Calculated properties

At the HSE06 hybrid DFT level, an IrPtSn4(101) slab (P4/mmm, tetragonal) (3.7 Å thick) (remark: doubtful: it includes the strain energy of another functional's geometry) shows a surface energy of 0.80 J/m².
According to PET-OMat-S (machine-learned potential), the (10-10) surface of Au3Ag3Al2 (P-62m) (12.5 Å film) has a surface energy of 0.96 J/m².
According to r2SCAN meta-GGA, a Rb2VF2Cl4(110) slab (C2/m, monoclinic) (22.4 Å thick) has a surface energy of 0.09 J/m².
According to HSE12s+SOC, a ZnBi2O4(010) slab (C2/m, monoclinic) (3.4 Å thick) (remark: doubtful: it includes the strain energy of another functional's geometry) has a surface energy of 0.34 J/m².
At the r2SCAN meta-GGA level, a Ti2NbIn(001) slab (Cmcm, orthorhombic) (4.7 Å thick) (remark: doubtful: the cells may differ in a second way, such as a distortion that only some of them made, so their differences needn't come from the stated change) shows a surface energy of 1.75 J/m².
At the DFT-LDA level, a CaMgAgGa(110) slab (F-43m, cubic) (4.9 Å thick) (remark: doubtful: it includes the strain energy of another functional's geometry) shows a surface energy of 0.79 J/m².
According to r2SCAN meta-GGA, a Fe6Co(110) slab (I4/mmm, tetragonal) (9.9 Å thick) has a surface energy of 2.60 J/m².
At the vdW-DF3-opt2 level, a Nb2W8Mo(001) slab (C2/m, monoclinic) (20.5 Å thick) (remark: doubtful: it includes the strain energy of another functional's geometry) shows a surface energy of 3.81 J/m².